DFT results

Calculations on NaGd(SO₄)₂ in P2₁/m, No. 11 with r2SCAN yield a m*_DOS (electrons) of 40 m0, a CB effective density of states at 300 K of 6.3e+21 per cm³, an energy offset of the next same-spin conduction band of 0.00 eV, an energy offset to the CBM of the other spin channel of 1.52 eV, a hole mass of 5.7 m0 and a mh* (DOS) of 9.1 m0.
Calculations on Sn₄BiSb₂ in R3̄m, No. 166 with r²SCAN+rVV10 yield a Re εr at 633 nm wavelength of -41 and an absorptive part ε2 of the complex permittivity for 633 nm light of 21.
With r2SCAN, we obtain for MgTi₄S₈ in C2/m, No. 12 an unscreened Drude ħω_p of 2.76 eV, a lowest unscreened intraband plasma energy over electric-field directions of 0.87 eV, an energy of the lowest plasmon mode of 0.92 eV, a transparency bandwidth above the plasmon resonance of 0.05 eV, a total solar absorptance of an opaque surface of 66 % and a light transmittance τv of a 10 nm layer of 55 %.
Calculations on Mg₄Ir₂SnGe in P6̄m2, No. 187 with r2SCAN yield an iridium 5d density of states at the Fermi energy per eV per iridium atom of 0.40, a tin 5s density of states at the Fermi energy per eV per tin atom of 0.032, a tin 5p density of states at the Fermi energy per eV per tin atom of 0.43, a germanium 4s density of states at the Fermi energy per eV per germanium atom of 0.037 and a germanium 4p density of states at the Fermi energy per eV per germanium atom of 0.43.